Calculated properties

r2SCAN gives Au2SnSb (space group No. 166) a ΔEf of -0.05 eV atom⁻¹.
r2SCAN gives RaTiTeO6 (space group No. 163) a ΔEf of -2.42 eV atom⁻¹.
r2SCAN predicts that Ca2PdCuSb2 (space group No. 187) has a ΔEf of -0.87 eV atom⁻¹.
r2SCAN predicts that In2Ga (space group No. 140) has a ΔEf of 0.04 eV atom⁻¹.
r2SCAN+rVV10 predicts that La5U2S12 (space group C2/m) has a ΔEf of -2.21 eV atom⁻¹.
r2SCAN gives BaSr(SO3)2 (space group No. 15) a ΔEf of -2.32 eV atom⁻¹.
r2SCAN gives Y2NS (space group No. 160) a ΔEf of -2.05 eV atom⁻¹.
r2SCAN+U+rVV10 gives Cs2AgCrCl6 double perovskite (space group No. 225) a ΔEf of -1.69 eV atom⁻¹.